First-principles data

1. TiTe (Pnma, no. 62), (100) surface plane, film thickness 10.1 Å: LDA surface energy per unit area 1.7 J m⁻²
2. Ca₂HgBr₆ (C2/m, no. 12), ultrathin sheet, thickness of 4 layers: rVV10 cleavage energy E_cl 0.2 J m⁻²
3. Sc₅PtPd₂ (Fmmm, no. 69), V_{Pd}[0], 32-atom simulation cell: r2SCAN near-Fermi-level density of states (DOS, window half-width ≈ 0.4 eV) 1.063 states/eV per atom
4. HfPdIn2 (P4/mmm), Ge substituting for In, 1 in 16: WC (remark: doubtful: it includes the strain energy of another functional's geometry) energy of substitution 0.1 eV